Simulation summary

* C$_8$CuGe$_4$Se$_8$Ta$_{16}$ (R3m): r2SCAN meta-GGA density 11.06 g/cm³, energy above competing phases 27 meV/atom, cohesive energy 6.85 eV/atom, states at Fermi level 0.27 per eV per atom